Calculated properties

Calculations on Pb₃P₂As₄I₄ in #156 with rev-vdW-DF2 (remark: doubtful) yield a density of states within about 0.4 eV of the Fermi level of 0.556 states/eV per atom.